When the reaction Hf* + N2H4(g) → Hf(N2H4)* at a top Hf atom (originally bonded to 6 F; already out on the surface, 6.3 Å from its lattice site) on fluorinated monoclinic HfO2(-111), with 18.3 F per nm² (in a rebuilt form of the surface, 1.31 nm² cell) is calculated with RPBE//r²SCAN+rVV10 (remark: not checked against measurements; the surface has many rebuilt forms, and lower ones may exist; the surface is metastable, as it has a lower form), the reaction energy of the ligand's uptake is 0.14 eV.
When the reaction In(OiPr)2* + F* + iPrOH(g) → In(OiPr)3* + HF(g) at a top In atom (originally bonded to 3 O and 3 F) on F-covered bixbyite In2O3(111) with 3.4 F atoms per nm² (lateral cell area of 1.78 nm²) is calculated with rev-vdW-DF2//r²SCAN+rVV10 (remark: not checked against measurements; a state may be metastable), the reaction energy of the ligand's uptake is 0.22 eV.
When the reaction Al* + TMEDA(g) → Al(TMEDA)* (TMEDA = tetramethylethylenediamine) at a top Al atom (originally bonded to 5 F) on α-AlF3(11-20) (lateral cell area of 1.39 nm²) is calculated with ωB97M-V//r²SCAN+rVV10 (remark: not checked against measurements), the reaction energy of the ligand's uptake is -3.14 eV.
We ran HSE06-D3(BJ)//r²SCAN+rVV10 on the reaction Al(SCH3)2* + CH3SH(g) → Al(SCH3)3* + H* (on O) at a top Al atom (originally bonded to 3 O) on bare α-Al2O3(0001) (1.37 nm² cell) (remark: not checked against measurements) and found that its reaction energy of the ligand's uptake is -2.80 eV.
We ran rev-vdW-DF2//r²SCAN+rVV10 on the reaction SnH3* + F* + H2(g) → SnH4* + HF(g) at a top Sn atom (originally bonded to 5 O and 1 F) on rutile-structured SnO2(110) after surface fluorination to 9.3 F/nm² (lateral cell area of 1.29 nm²) (remark: not checked against measurements; a state may be metastable; sensitive to the slab's thickness; the last uptake includes an O atom's return to its site) and found that its reaction energy of the ligand's uptake is 0.92 eV.
We ran RPBE//r²SCAN+rVV10 on the reaction Hf(NMe2)* + F* + HNMe2(g) → Hf(NMe2)2* + HF(g) at a top Hf atom (originally bonded to 6 F) on glassy HfOF2 (lateral cell area of 1.39 nm²) (remark: not checked against measurements; one site of one small amorphous model) and found that its reaction energy of the ligand's uptake is 1.72 eV.
When the reaction Pb* + F* + HCl(g) → PbCl* + HF(g) at a top Pb atom (originally bonded to 7 F) on β-PbF2 (111) surface (lateral cell area of 1.35 nm²) is calculated with RPBE//r²SCAN+rVV10 (remark: not checked against measurements; may include a rearrangement of the surface), the reaction energy of the ligand's uptake is 0.78 eV.
When the reaction YH* + F* + H2(g) → YH2* + HF(g) at a top Y atom (originally bonded to 3 O and 3 F) on F-covered bixbyite Y2O3(111) with 3.1 F atoms per nm² (lateral cell area of 1.94 nm²) is calculated with RPBE//r²SCAN+rVV10 (remark: not checked against measurements), the reaction energy of the ligand's uptake is 2.18 eV.
When the reaction Ni* + F* + HBr(g) → NiBr* + HF(g) at a top Ni atom (originally bonded to 5 F) on (110) surface of NiF2 (lateral cell area of 1.20 nm²) is calculated with r²SCAN+rVV10 (remark: not checked against measurements; a state may be metastable), the reaction energy of the ligand's uptake is 0.01 eV.
We ran rev-vdW-DF2//r²SCAN+rVV10 on the reaction Ga* + F* + SiI4(g) → GaI* + SiFI3(g) at a top Ga atom (originally bonded to 3 N and 3 F) on GaN(0001) with three F for every four top Ga atoms (lateral cell area of 1.40 nm²) (remark: not checked against measurements; the polar slab has an unscreened field) and found that its reaction energy of the ligand's uptake is -1.38 eV.
When the reaction Zr* + DME(g) → Zr(DME)* (DME = 1,2-dimethoxyethane) at the added Zr atom (originally bonded to 6 F) on β-ZrF4(100) + 1 ZrF4 unit (lateral cell area of 1.54 nm²) is calculated with RPBE//r²SCAN+rVV10 (remark: not checked against measurements), the reaction energy of the ligand's uptake is -0.34 eV.
When the reaction Sc(CH3COO)2* + F* + CH3COOH(g) → Sc(CH3COO)3* + HF(g) at a top Sc atom (originally bonded to 5 F) on fivefold site of ScF3(100) (lateral cell area of 1.62 nm²) is calculated with rev-vdW-DF2//r²SCAN+rVV10 (remark: not checked against measurements; a state may be metastable; includes a rearrangement of the surface), the reaction energy of the ligand's uptake is 0.34 eV.